Calculated properties

La3NiPd (No. 11) | r2SCAN | average Bader charge of La: 0.95 e | average Bader charge of Ni: -1.13 e | average Bader charge of Pd: -1.71 e
YScRh2 (No. 123) | r2SCAN | average Bader charge of Y: 1.59 e | average Bader charge of Sc: 1.58 e | average Bader charge of Rh: -1.59 e
AgScSnTe3 (P21/m) | r2SCAN+rVV10 | average Bader charge of Ag: 0.03 e | average Bader charge of Sc: 1.67 e | average Bader charge of Sn: 0.82 e | average Bader charge of Te: -0.84 e
FeAt2 (No. 72) | r2SCAN+rVV10 | average Bader charge of Fe: 0.73 e | average Bader charge of At: -0.37 e
Ni2InS3 (P-3m1) | r2SCAN | average Bader charge of Ni: 0.54 e | average Bader charge of In: 0.93 e | average Bader charge of S: -0.67 e
Ba3Mo2O9 (No. 167) | r2SCAN | average Bader charge of Ba: 1.65 e | average Bader charge of Mo: 2.77 e | average Bader charge of O: -1.17 e
UO2(HSO4)2 (P21/c) | r2SCAN | average Bader charge of U: 3.16 e | average Bader charge of H: 0.67 e | average Bader charge of S: 4.10 e | average Bader charge of O: -1.27 e
NiIrZn (No. 12) | r2SCAN | average Bader charge of Ni: 0.07 e | average Bader charge of Ir: -0.53 e | average Bader charge of Zn: 0.47 e